| crystal | case | functional | electronic density of states near the Fermi level (within about 0.2 eV) [states/eV per atom] | spin polarization ratio near the Fermi energy [%] | largest on-site spin moment [Bohr magnetons] |
|---|---|---|---|---|---|
| alpha-molybdenum tetrachloride | on the lattice of NbCl4 | rev-vdW-DF2 | 0.567 | 43.12 | 0.672 |